Computed values

crystal & symmetry & method & remark & surface energy [J/m²] \\
\hline
MgVO$_3$ (0001) surface & No. 148 & r2SCAN & - & 1.21 \\
ScSb$_{15}$Br$_{48}$ (13$\bar{1}$) surface & No. 8 & r2SCAN+rVV10 & perhaps lowered by a distortion & 0.17 \\